Ag3Bi2 [P-3m1]
functional: PET-OMAD-S (machine-learned potential)
elastic constant C44: 13.17 GPa

SnMoS4 [Imma]
functional: DFT-PBEsol
formation energy: -0.47 eV per atom

ScGa3Al2As6 [P3m1]
functional: DFT-HSE06
calculated band gap: 1.53 eV

Sc2YN3 [P-3m1]
functional: PET-OMat-S (machine-learned potential)
shear modulus (Hill average): 135.0 GPa
Young's modulus (Hill average): 323.3 GPa
elastic constant C11: 358.7 GPa
elastic constant C12: 94.22 GPa
elastic constant C13: 80.77 GPa
elastic constant C33: 375.8 GPa